Computed values

r2SCAN molecular dynamics run on pristine tungsten (100) surface, one impact of a neutral 15 eV He atom, incident along the normal, on a line that passes 1.18 Å from W at the top and 1.37 Å from W 1.5 Å below the top, slab at 0 K, depths below the host's highest atom, negative above it (remark: one trajectory, not a mean) finished: PE gain (t = 0.5 fs) = 0.03 eV, PE gain (t = 2.9 fs) = 0.12 eV, PE gain (t = 5.3 fs) = 0.33 eV, PE gain (t = 7.8 fs) = 1.01 eV, PE gain (t = 10.4 fs) = 4.24 eV, PE gain (t = 13.4 fs) = 4.72 eV
r2SCAN molecular dynamics run on bare Pt(111), one impact of a neutral 4 eV Xe atom, incident at 45° from the normal, on a line that passes 1.31 Å from Pt at the top and 1.61 Å from Pt at the top, slab at 0 K, depths below the host's highest atom, negative above it (remark: one trajectory, not a mean) finished: PE gain (t = 1.3 fs) = -0.07 eV, PE gain (t = 27.2 fs) = -0.10 eV, PE gain (t = 53.6 fs) = -0.12 eV, PE gain (t = 80.1 fs) = -0.02 eV, PE gain (t = 107.4 fs) = 0.49 eV, PE gain (t = 137 fs) = 1.28 eV
r2SCAN molecular dynamics run on chlorine-terminated silicon (100) in the 2×1 reconstruction (one Cl at each end of every dimer), one impact of a neutral 15 eV Ar atom, incident along the normal, aimed at a point 0.1 Å from the middle of the widest gap between the top atoms, on a line that passes 1.90 Å from Si 1.2 Å below the top and 0.15 Å from Si 2.5 Å below the top, slab at 0 K, depths below the host's highest atom, negative above it (remark: the total energy wasn't well conserved; one trajectory, not a mean) finished: PE gain (t = 48.4 fs) = 1.08 eV, PE gain (t = 56.6 fs) = 3.11 eV, PE gain (t = 71.4 fs) = 9.37 eV, PE gain (t = 146.4 fs) = 12.29 eV, PE gain (t = 314.4 fs) = 11.22 eV, PE gain (t = 434.4 fs) = 9.00 eV
r2SCAN molecular dynamics run on fluorinated m-HfO2(-111) slab with F coverage of 18.3 nm⁻², one impact of a neutral 5 eV H atom, incident along the normal, aimed at a point 0.1 Å from the highest Hf atom, on a line that passes 0.54 Å from F 1.8 Å above the top and 0.10 Å from Hf at the top, slab at 0 K, depths below the host's highest atom, negative above it (remark: the total energy wasn't well conserved; one trajectory, not a mean) finished: PE gain (t = 11.8 fs) = 0.71 eV, PE gain (t = 14 fs) = 0.46 eV, PE gain (t = 21 fs) = 0.51 eV, PE gain (t = 27.9 fs) = 1.43 eV, PE gain (t = 34.8 fs) = 0.39 eV, PE gain (t = 41.4 fs) = 0.27 eV